Within DFT (LDA), a (211)-oriented antiperovskite Ni3CdN surface (no spin) is found to have a surface energy γ of 2.00 J m-2.
The (100) surface of MnCr2O4 (Fd-3m) was studied in r²SCAN+U, where its surface energy γ equals 1.52 J m-2.
a (010)-oriented Ge3TeSe2 surface (#8) was studied in r²SCAN+D4, where its surface energy γ equals 0.38 J m-2.
Within DFT-r2SCAN, a (112) slab of MnPd3Cu4 intermetallic (#71) is found to have a surface energy γ of 1.70 J m-2.
The (001) surface of SnGe2Si (I-42d) was studied in DFT-r2SCAN, where its surface energy γ equals 1.07 J m-2.
A (001) slab of Ca3Pd2Bi3 intermetallic (#63) was studied in r²SCAN+rVV10, where its surface energy γ equals 0.77 J m-2.
A (10-10) slab of Ir2Sn3 intermetallic (#194) was studied in DFT-r2SCAN, where its surface energy γ equals 1.08 J m-2.
A (001) slab of ScPt2In7 intermetallic (#139) was studied in DFT-r2SCAN, where its surface energy γ equals 0.88 J m-2.
Within DFT-r2SCAN, the (100) surface of Rh (Fm-3m) is found to have a surface energy γ of 2.67 J m-2.
The (102) surface of NiOs (P4/mmm) (no spin) was studied in DFT-r2SCAN, where its surface energy γ equals 2.70 J m-2.
A (110) slab of bismuth rhodium bromide (Bi7RhBr8) (#14) was studied in r²SCAN+rVV10, where its surface energy γ equals 0.17 J m-2.
Within DFT-r2SCAN, a (112) slab of copper germanide (Cu8Ge3) (#12) is found to have a surface energy γ of 0.94 J m-2.
The (111) surface of SrAu2Ga2 (P4/nmm) was studied in DFT-r2SCAN, where its surface energy γ equals 0.89 J m-2.
The (21-30) surface of wurtzite GaAs (P63mc) was studied in r²SCAN+rVV10, where its surface energy γ equals 0.77 J m-2. In experiments on GaAs (F-43m), the surface energy is 0.76 J/m² (single crystal, (110) face, double cantilever beam).
A (211) slab of Nb8Rh intermetallic (#139) was studied in DFT-r2SCAN, where its surface energy γ equals 2.61 J m-2.
A (01-11) slab of La2Zn12Al5 intermetallic (#166) was studied in DFT-r2SCAN, where its surface energy γ equals 0.97 J m-2.